Computed values

| compound | space group | case | method | chroma C* | share of sunlight that a flat surface absorbs [%] | transmittance of daylight through a film 10 nm thick [%] | width of the hyperbolic range of photon energy [eV] | contrast of the reflectance between polarisations at 633 nm [points] |
|---|---|---|---|---|---|---|---|---|
| KZn4SnAs2 | R-3m | wavelength: 633, thickness: 10 | DFT (PBEsol) | 5 | 55 | 37 | 0.48 | 6 |